Computed values

1. CsO$_{16}$SbTe$_{3}$Zn$_{4}$ (P$\bar{1}$): PBEsol bulk modulus B 90 GPa
2. LaScHf2N4 (R-3m): r2SCAN V/N 13 Å^3/atom